6H-SrMnO3 (P63/mmc), gap: HSE06
functional: Meep, on r2SCAN with the gap of HSE06
reticle-induced offset in best focus between two pitches: 6.9 nm
contrast for dense lines and spaces on the mask: 99.9 %

hexagonal BaSrNi2O6 (P-6m2, #187), gap: own
functional: Meep, on r2SCAN
reticle-induced offset in best focus between two pitches: 6.5 nm
contrast for dense lines and spaces on the mask: 99.6 %

rhombohedral Ga2Hf5N3 (R-3m, #166), gap: HSE06
functional: Meep, on r2SCAN
reticle-induced offset in best focus between two pitches: 5.6 nm
contrast for dense lines and spaces on the mask: 98.3 %

hexagonal Mg2PtSi (P6_3/mmc, #194), gap: HSE06
functional: an index that was given by hand
remark: with an index that was given by hand
reticle-induced offset in best focus between two pitches: 12.5 nm
layer thickness d (OD = 3, λ = 193 nm): 63 nm
contrast for dense lines and spaces on the mask: 93.5 %
film n at 193 nm: 1.08
k (film, λ = 193 nm): 1.79

V6MnSi (Pm-3), gap: HSE06
functional: Meep, on r2SCAN
reticle-induced offset in best focus between two pitches: 11.5 nm
contrast for dense lines and spaces on the mask: 92.2 %

Ca2InGe2 (P4/mbm), gap: HSE06
functional: Meep, on r2SCAN
reticle-induced offset in best focus between two pitches: 12.5 nm
contrast for dense lines and spaces on the mask: 93.6 %

rhombohedral Fe6CoAl (R-3m, #166), gap: HSE06
functional: Meep, on r2SCAN
reticle-induced offset in best focus between two pitches: 8.1 nm
contrast for dense lines and spaces on the mask: 96.3 %

hexagonal V2AlN (P6_3/mmc, #194), gap: HSE06
functional: Meep, on PBEsol
reticle-induced offset in best focus between two pitches: 8.1 nm
contrast for dense lines and spaces on the mask: 92.9 %

Ti3GaC (Cmcm), gap: HSE06
functional: Meep, on r2SCAN
reticle-induced offset in best focus between two pitches: 7.2 nm
contrast for dense lines and spaces on the mask: 93.8 %

tetragonal Mo5As4 (I4/m, #87), gap: HSE06
functional: Meep, on r2SCAN
reticle-induced offset in best focus between two pitches: 7.3 nm
contrast for dense lines and spaces on the mask: 93.0 %

orthorhombic Nd3Ni2Ge2 (Pbcm, #57), gap: HSE06
functional: Meep, on r2SCAN
reticle-induced offset in best focus between two pitches: 9.2 nm
contrast for dense lines and spaces on the mask: 92.8 %

rhombohedral La3O3Se (R-3, #148), gap: HSE06
functional: Meep, on r2SCAN+rVV10 with the gap of HSE06
reticle-induced offset in best focus between two pitches: 11.5 nm
contrast for dense lines and spaces on the mask: 100 %